Formula, Symmetry, System, Functional, Volume [Å^3/atom]
Al2 Cu1 Ni3, P3m1, +2.4% biaxial strain in the (11-20) plane, DFT (r2SCAN), 12
In2Pb5, R-3m, -, DFT (r2SCAN), 30
Cr4AlN3, P63/mmc, -, DFT (r2SCAN), 11
Mg1 Nb1 O6 V1, Cm, -, PET-OMat-S (machine-learned potential), 12